First-principles data

Formula  Symmetry  Case  Method  Average nearest-neighbor distance [Å]  Geometric slab thickness excluding atomic radii [Å]  Shortest interatomic contact [Å]
InAg3(10-10)  P-3m1  7.8 Å film  r²SCAN  2.863  6.088  2.851
beta-elemental tin(110)  I41/amd  10.5 Å film  PBE  3.001  8.175  2.979
NiPdSi2(100)  Pmn21  11.9 Å film  PBEsol  2.301  10.05  2.206
Ca2SrF6(100)  I4/mmm  7.8 Å film  PBEsol  2.307  6.069  2.227